DFT results

crystal	method	remark	barrier height from the adsorbed reactant to the transition state [eV]
splitting of adsorbed CH3CH2CH2CH into adsorbed CH3CH2CH2C and one hydrogen adatom on the silicon-terminated (10-11) plane of hexagonal MoSi2	optB88-vdW//rev-vdW-DF2	the same calculation in rev-vdW-DF2 missed its lab check	0.82